Calculated properties

Compound, Symmetry, System, Functional, Remark, Result, experiment
MnP-type PdGe, Pnma, -1% biaxial strain in the (010) plane, PBEsol, -, "density of states within about 0.2 eV of the Fermi level 0.279 states/eV per atom; energy relative to the unstrained cell 1.278 meV/atom; mean in-plane stress, positive in tension -1.332 GPa", -
Zn2SSe, P-4m2, -, MACE-MPA-0 (machine-learned potential), -, shear modulus (Hill average) 28.81 GPa; Young's modulus (Hill average) 74.99 GPa; energy relative to the P3m1 structure -3.40 meV/atom, -
ε-Ti2N, P42/mnm, "-2.4% biaxial strain in the (001) plane, other dimensions held", r2SCAN, -, mean distance to the nearest neighbour 2.020 Å; shortest distance from Ti to its first shell of neighbours 2.020 Å; longest distance from Ti to its first shell of neighbours 2.056 Å, -
Sn2Si6C7Ge, P3m1, -, optB88-vdW, doubtful: it includes the strain energy of another functional's geometry, formation energy 0.27 eV per atom, -
Mg2TiGeO6, R3, -, SevenNet-l3i5+D3(BJ) (machine-learned potential), -, formation energy -2.60 eV per atom, -
SrCaO2, R-3m, at 4 GPa, PBE, -, shear modulus (Hill average) 67.83 GPa; Young's modulus (Hill average) 169.0 GPa; elastic constant C11 195.7 GPa; elastic constant C12 65.60 GPa; elastic constant C13 68.65 GPa, -
TiSnSe4, P3m1, P3m1 order with 50% unlike pairs, rVV10, -, density 5.288 g/cm³; mean distance to the nearest neighbour 2.643 Å; lattice constant a 7.601 Å; lattice constant c 12.11 Å, -
SiGe, Pmna, +4.5% shear strain between [100] and [010], PW91, -, calculated smallest direct gap 0.460 eV, -
Sr2ScRuO6, R-3, -, PBE, -, volume 13.0 Å³ per atom, -
Ni4SiGe3, Pm, +1% biaxial strain in the (010) plane, PBEsol, -, calculated band gap 0.00 eV, -
Pb2TiSnO6, P4mm, -2% uniaxial strain along [110], PBEsol0, -, calculated band gap 2.98 eV, -
SnHfGe2, R3m, -, vdW-DF2, -, formation energy 0.14 eV per atom, -
SrCaCr2O5, Pmmm, -, PBEsol, not the ground state; doubtful, largest spin moment on one atom 1.773 μB, -
B1 LiF, -, -, PBEsol+D3(BJ), -, calculated smallest direct gap 9.088 eV, band gap = 14.2 eV
Ag3CuI4, R-3m, -, GFN1-xTB (tight binding), -, shear modulus (Hill average) 18.64 GPa; Young's modulus (Hill average) 50.87 GPa; elastic constant C11 85.96 GPa; elastic constant C12 47.02 GPa; elastic constant C13 53.37 GPa, -
In3AlSb4, Pmmm, -, LDA, -, density of states within about 0.2 eV of the Fermi level 0.459 states/eV per atom, -